orthorhombic ZrFeB4 in #55; r²SCAN; states at the Fermi level 0.24 per eV per atom
orthorhombic Ba3Ir3In in #63; r²SCAN; states at the Fermi level 0.53 per eV per atom
rhombohedral FeIr2Al4 in #166; r²SCAN; states at the Fermi level 0.35 per eV per atom
orthorhombic YSc5Pt6 in #65; r²SCAN; states at the Fermi level 0.54 per eV per atom
tetragonal ZrPtH in #129; r²SCAN; states at the Fermi level 0.30 per eV per atom
tetragonal La4Ni in #87; r²SCAN; states at the Fermi level 0.98 per eV per atom
orthorhombic SrCaGa4 in #71; r²SCAN; states at the Fermi level 0.39 per eV per atom
monoclinic Sc3MgO in #8; r²SCAN; states at the Fermi level 0.64 per eV per atom
orthorhombic Y3Sc in #63; r²SCAN; states at the Fermi level 0.88 per eV per atom
Ti2VNi9 in P4/mmm; r²SCAN; states at the Fermi level 0.33 per eV per atom
cubic Zr4Rh7Ga6 in #229; r²SCAN; states at the Fermi level 0.85 per eV per atom
cubic MnRu in #221; r²SCAN; states at the Fermi level 0.48 per eV per atom
tetragonal NH4Te2 in #121; r2SCAN+rVV10; states at the Fermi level 0.12 per eV per atom
orthorhombic Rh3Pt3Zn2 in #47; r²SCAN; states at the Fermi level 0.70 per eV per atom
CuInGa in Pmmm; r²SCAN; states at the Fermi level 0.27 per eV per atom
MnFeSn4 in I422; r²SCAN; states at the Fermi level 0.46 per eV per atom